First-principles data

Ti2CoZn2 (I4/mmm)
functional: r²SCAN
mean Bader charge (Ti): 1.15 e
mean Bader charge (Co): -1.34 e
mean Bader charge (Zn): -0.48 e

Sr2Pb2DyCu3O8 (P4/mmm)
functional: r2SCAN+U
largest spin moment within a sphere without 4f moments: 0.59 μB